Calculated properties

1. C2HfTa in No. 129: MACE-MPA-0 (machine-learned potential) volume 12 Å³/atom
2. D022 Al3Ti: rVV10 lowest optical phonon at the zone centre (negative if imaginary) 197.6 cm⁻¹
3. ordered Ga0.5Al0.5As in No. 156: PBEsol lowest optical phonon at the zone centre (negative if imaginary) 61.42 cm⁻¹, mean lattice thermal conductivity at 300 K 32.34 W/(m K), lattice thermal conductivity across the c axis at 300 K 35.03 W/(m K), lattice thermal conductivity along the c axis at 300 K 26.96 W/(m K), mean lattice thermal conductivity at 300 K with a single isotope of each element 32.78 W/(m K); vs measured: Ga0.5Al0.5As (alloy, F-43m): thermal conductivity = 11 W/(m K) (alloy)
4. hexagonal Ag2O in No. 164: RPBE density of states within about 0.2 eV of the Fermi level 0.633 states/eV per atom, mean Fermi velocity 3.809 10⁵ m/s